Computed values

With rev-vdW-DF2, we obtain for the CH adlayer on the Ni/Si-terminated NiSi(010) surface (b < a < c) (1.16 nm² cell) (remark: not checked against measurements) an E_f per adsorbate at 0.9 nm⁻² (average, referenced to CH4(g) and H2(g)) of 0.88 eV, an E_f per adsorbate at 3.5 nm⁻² (average, referenced to CH4(g) and H2(g)) of 0.87 eV, an E_f per adsorbate at 5.2 nm⁻² (average, referenced to CH4(g) and H2(g)) of 1.05 eV and an E_f per adsorbate at 6.9 nm⁻² (average, referenced to CH4(g) and H2(g)) of 1.18 eV.

Calculations on an adlayer of CH on Mo(111) (1.2 nm² cell) with rev-vdW-DF2 (remark: the surface itself rearranges) yield an E_f per adsorbate at 13.3 nm⁻² (average, referenced to CH4(g) and H2(g)) of 1.21 eV.

Calculations on an adlayer of CH3C on Ru/Si-terminated CsCl-type RuSi(110) (0.97 nm² cell) with r²SCAN+rVV10//rev-vdW-DF2 (remark: not checked against measurements) yield an E_f per adsorbate at 1.0 nm⁻² (average, referenced to CH4(g) and H2(g)) of 2.13 eV, an E_f per adsorbate at 2.1 nm⁻² (average, referenced to CH4(g) and H2(g)) of 2.12 eV, an E_f per adsorbate at 3.1 nm⁻² (average, referenced to CH4(g) and H2(g)) of 2.14 eV, an E_f per adsorbate at 6.2 nm⁻² (average, referenced to CH4(g) and H2(g)) of 2.18 eV, an E_f per adsorbate at 7.2 nm⁻² (average, referenced to CH4(g) and H2(g)) of 2.18 eV and an E_f per adsorbate at 8.2 nm⁻² (average, referenced to CH4(g) and H2(g)) of 2.32 eV.

Calculations on F/CoSi2(111) adlayer system with atomic F on the Si termination (1.12 nm² cell) with optB88-vdW//rev-vdW-DF2 (remark: not checked against measurements) yield a mean formation energy per adsorbate at 0.9 per nm², against F2(g) of -3.85 eV.

With optB88-vdW//rev-vdW-DF2, we obtain for O/NbSi2(10-12) adlayer system with atomic O on the Si termination (1.53 nm² cell) (remark: not checked against measurements) a mean formation energy per adsorbate at 0.7 per nm², against O2(g) of -4.00 eV.

With RPBE//rev-vdW-DF2, we obtain for OH adlayer/β-Mo2N(001) (Mo/N-terminated) (1.08 nm² cell) (remark: not checked against measurements) an E_f per adsorbate at 12.0 nm⁻² (average, referenced to H2O(g) and H2(g)) of -0.51 eV, an E_f per adsorbate at 13.0 nm⁻² (average, referenced to H2O(g) and H2(g)) of -0.34 eV, an E_f per adsorbate at 14.8 nm⁻² (average, referenced to H2O(g) and H2(g)) of -0.10 eV and an E_f per adsorbate at 16.7 nm⁻² (average, referenced to H2O(g) and H2(g)) of 0.15 eV.

With RPBE//rev-vdW-DF2, we obtain for an adsorbate layer of SiH on NiSi2(111) with Si termination (1.15 nm² cell) (remark: not checked against measurements) an E_f per adsorbate at 0.9 nm⁻² (average, referenced to SiH4(g) and H2(g)) of 0.13 eV, an E_f per adsorbate at 5.2 nm⁻² (average, referenced to SiH4(g) and H2(g)) of -0.21 eV and an E_f per adsorbate at 9.5 nm⁻² (average, referenced to SiH4(g) and H2(g)) of 0.08 eV.

Calculations on an adlayer of atomic I on Pt(111) (1.29 nm² cell) with r²SCAN+rVV10//rev-vdW-DF2 yield a mean formation energy per adsorbate at 0.8 per nm², against I2(g) of -2.21 eV, a mean formation energy per adsorbate at 1.6 per nm², against I2(g) of -2.13 eV, a mean formation energy per adsorbate at 2.3 per nm², against I2(g) of -2.07 eV, a mean formation energy per adsorbate at 3.1 per nm², against I2(g) of -2.00 eV, a mean formation energy per adsorbate at 3.9 per nm², against I2(g) of -1.92 eV and a mean formation energy per adsorbate at 4.7 per nm², against I2(g) of -1.83 eV.

Calculations on an adsorbate layer of CN on Mo5Si3(110) with Si termination (1.01 nm² cell) with optB88-vdW//rev-vdW-DF2 (remark: not checked against measurements; the surface itself rearranges) yield an E_f/adsorbate (mean) at 9.9 per nm², gas references CH4, NH3 and H2 of 2.66 eV and an E_f/adsorbate (mean) at 10.9 per nm², gas references CH4, NH3 and H2 of 2.77 eV.

Calculations on an adlayer of SiH3 on Si-terminated hexagonal MoSi2(10-11) (1.07 nm² cell) with rev-vdW-DF2 (remark: not checked against measurements) yield an E_f per adsorbate at 0.9 nm⁻² (average, referenced to SiH4(g) and H2(g)) of -0.80 eV, an E_f per adsorbate at 2.8 nm⁻² (average, referenced to SiH4(g) and H2(g)) of -0.68 eV and an E_f per adsorbate at 3.7 nm⁻² (average, referenced to SiH4(g) and H2(g)) of -0.58 eV.

With r²SCAN+rVV10//rev-vdW-DF2, we obtain for the iridium (211) surface with adsorbed CH (1.09 nm² cell) an E_f per adsorbate at 12.8 nm⁻² (average, referenced to CH4(g) and H2(g)) of 1.06 eV, an E_f per adsorbate at 14.6 nm⁻² (average, referenced to CH4(g) and H2(g)) of 1.28 eV and an E_f per adsorbate at 16.4 nm⁻² (average, referenced to CH4(g) and H2(g)) of 1.44 eV.

Calculations on an adlayer of RuCp on Ru(0001) (1.02 nm² cell) with RPBE//rev-vdW-DF2 (remark: not checked against measurements) yield an average formation energy per adsorbate with respect to solid Ru, CH4 gas and H2 gas, 1.0 adsorbates/nm² of 6.16 eV, an average formation energy per adsorbate with respect to solid Ru, CH4 gas and H2 gas, 2.0 adsorbates/nm² of 6.40 eV, an average formation energy per adsorbate with respect to solid Ru, CH4 gas and H2 gas, 2.9 adsorbates/nm² of 6.48 eV and an average formation energy per adsorbate with respect to solid Ru, CH4 gas and H2 gas, 3.9 adsorbates/nm² of 6.79 eV.